| compound | symmetry | case | method | result |
|---|---|---|---|---|
| SrMg₆Al₂ | P4/mmm, no. 123 | - | DFT-r2SCAN | DOS near EF (about ±0.4 eV) 0.372 states/eV per atom; Voigt–Reuss–Hill shear modulus 23.87 GPa; VRH Young's modulus 59.96 GPa; elastic stiffness constant C11 70.92 GPa; elastic stiffness constant C12 17.87 GPa; elastic stiffness constant C13 34.94 GPa |
| V₄AuC₂S | P-6m2, no. 187 | iron on the vanadium site (site 2 of 2), 1/16 substitution | optPBE-vdW | DOS near EF (about ±0.4 eV) 0.738 states/eV per atom |